Simulation summary

YMgScS4 in Imma (at 300 K) was studied in r²SCAN, where its phononic part of the thermal conductivity equals 8.4 W m⁻¹ K⁻¹, its isotope-pure lattice thermal conductivity (LTC) equals 8.5 W m⁻¹ K⁻¹, its lattice contribution to the thermal conductivity with 100 nm grains equals 4.3 W m⁻¹ K⁻¹, its lattice thermal diffusivity α_L equals 5.2 mm²/s, its C_V/V equals 1.62 MJ/(m³ K) and its heat-capacity-weighted anharmonic phonon linewidth as a percentage of frequency equals 1.1.

Within r2SCAN+rVV10, InBi3S6 in #160 (at T = 300 K) is found to have a phononic part of the thermal conductivity of 1.4 W m⁻¹ K⁻¹, an isotope-pure lattice thermal conductivity (LTC) of 1.4 W m⁻¹ K⁻¹, a lattice contribution to the thermal conductivity with 100 nm grains of 1.2 W m⁻¹ K⁻¹, a lattice thermal diffusivity α_L of 0.93 mm²/s, a C_V/V of 1.55 MJ/(m³ K) and a heat-capacity-weighted anharmonic phonon linewidth as a percentage of frequency of 5.8.

Within r²SCAN, HoNaS2 in #166 (at T = 600 K) is found to have a phononic part of the thermal conductivity for heat flow along the crystallographic a axis of 2.5 W m⁻¹ K⁻¹, a lattice thermal conductivity along [010] of 2.5 W m⁻¹ K⁻¹ and a phonon thermal conductivity parallel to c of 1.0 W m⁻¹ K⁻¹.

Within r²SCAN, Er3O2F5 in Pnma (at 600 K) is found to have a phononic part of the thermal conductivity of 1.5 W m⁻¹ K⁻¹, an isotope-pure lattice thermal conductivity (LTC) of 1.5 W m⁻¹ K⁻¹, a lattice contribution to the thermal conductivity with 100 nm grains of 1.4 W m⁻¹ K⁻¹, a lattice thermal diffusivity α_L of 0.47 mm²/s, a C_V/V of 3.18 MJ/(m³ K) and a heat-capacity-weighted anharmonic phonon linewidth as a percentage of frequency of 6.4.

Within r²SCAN, CuAgBa4O6 in #63 (at T = 300 K) is found to have a phononic part of the thermal conductivity of 3.4 W m⁻¹ K⁻¹, an isotope-pure lattice thermal conductivity (LTC) of 3.4 W m⁻¹ K⁻¹, a lattice contribution to the thermal conductivity with 100 nm grains of 2.3 W m⁻¹ K⁻¹, a lattice thermal diffusivity α_L of 1.7 mm²/s, a C_V/V of 2.06 MJ/(m³ K) and a heat-capacity-weighted anharmonic phonon linewidth as a percentage of frequency of 2.6.

Within r²SCAN, CuGa2AsS2 in I-4m2 (at 300 K) is found to have a phononic part of the thermal conductivity for heat flow along the crystallographic a axis of 11 W m⁻¹ K⁻¹, a lattice thermal conductivity along [010] of 11 W m⁻¹ K⁻¹ and a phonon thermal conductivity parallel to c of 7.5 W m⁻¹ K⁻¹.

MnBaSe2 in #14 (at T = 300 K) was studied in r2SCAN+rVV10, where its phononic part of the thermal conductivity equals 1.8 W m⁻¹ K⁻¹, its isotope-pure lattice thermal conductivity (LTC) equals 1.8 W m⁻¹ K⁻¹, its lattice contribution to the thermal conductivity with 100 nm grains equals 1.3 W m⁻¹ K⁻¹, its lattice thermal diffusivity α_L equals 1.3 mm²/s, its C_V/V equals 1.38 MJ/(m³ K) and its heat-capacity-weighted anharmonic phonon linewidth as a percentage of frequency equals 2.0.

Within r²SCAN, V2Cu3O8 in #14 (at T = 300 K) is found to have a phononic part of the thermal conductivity of 5.8 W m⁻¹ K⁻¹, an isotope-pure lattice thermal conductivity (LTC) of 5.8 W m⁻¹ K⁻¹, a lattice contribution to the thermal conductivity with 100 nm grains of 3.7 W m⁻¹ K⁻¹, a lattice thermal diffusivity α_L of 2.1 mm²/s, a C_V/V of 2.70 MJ/(m³ K) and a heat-capacity-weighted anharmonic phonon linewidth as a percentage of frequency of 2.0.

AlCrS3 in Cmc21 (at 600 K) was studied in r2SCAN+rVV10, where its phononic part of the thermal conductivity for heat flow along the crystallographic a axis equals 17 W m⁻¹ K⁻¹, its lattice thermal conductivity along [010] equals 1.1 W m⁻¹ K⁻¹ and its phonon thermal conductivity parallel to c equals 12 W m⁻¹ K⁻¹.

WO3 in #14 (at T = 300 K) was studied in r²SCAN, where its phononic part of the thermal conductivity for heat flow along the crystallographic a axis equals 11 W m⁻¹ K⁻¹, its lattice thermal conductivity along [010] equals 8.3 W m⁻¹ K⁻¹ and its phonon thermal conductivity parallel to c equals 6.2 W m⁻¹ K⁻¹.

Within r2SCAN+rVV10, ordered CdSn0.5Si0.5As2 in #121 (at T = 600 K) is found to have a phononic part of the thermal conductivity for heat flow along the crystallographic a axis of 2.8 W m⁻¹ K⁻¹, a lattice thermal conductivity along [010] of 2.8 W m⁻¹ K⁻¹ and a phonon thermal conductivity parallel to c of 1.9 W m⁻¹ K⁻¹.

Within r2SCAN+U, WTaCaO6 in #102 (at T = 300 K) is found to have a phononic part of the thermal conductivity of 6.6 W m⁻¹ K⁻¹, an isotope-pure lattice thermal conductivity (LTC) of 6.6 W m⁻¹ K⁻¹, a lattice contribution to the thermal conductivity with 100 nm grains of 4.5 W m⁻¹ K⁻¹, a lattice thermal diffusivity α_L of 2.6 mm²/s, a C_V/V of 2.53 MJ/(m³ K) and a heat-capacity-weighted anharmonic phonon linewidth as a percentage of frequency of 2.5.